{"formula": "thermal ALD of Ir on Ir(111) from Ir(EtCp)(CO)2, then O3, then H2", "case": "doses: 10 Pa for 2 s then 100 Pa for 10 s then 100 Pa for 10 s, with 5 s purges", "xc": "a mean-field microkinetic model on optB88-vdW//rev-vdW-DF2 (worse than guessing on published processes)", "remark": "this model missed its lab check; the precursor already loosens a ligand as it lands; the model has no sink for the precursor's carbon, so any that stays limits growth; unlimited, CVD-like growth from an endless supply of gas, with solid C favoured; the outcome rests on a by-product's vapour pressure, which is very unsure", "net areal density of Ir atoms added per cycle at 400 °C [atoms/nm²]": 300}
{"formula": "thermal ALD of IrSi on Si-terminated IrSi(011) (b < a < c setting) using sequential Ir(CH2CHCH2)3, Si2Cl6 and H2 pulses", "case": "doses: 10 Pa for 2 s then 100 Pa for 10 s then 100 Pa for 10 s, with 5 s purges", "xc": "a mean-field microkinetic model on optB88-vdW//rev-vdW-DF2 (worse than guessing on published processes)", "remark": "this model missed its lab check; growth from the precursor alone may be false; the model has no sink for the precursor's carbon, so any that stays limits growth; no growth of IrSi, with solid C favoured; that may be false, as this functional puts deposition too far uphill", "net areal density of Ir atoms added per cycle at 100 °C [atoms/nm²]": 0.00, "net areal density of Si atoms added per cycle at 100 °C [atoms/nm²]": 0.00}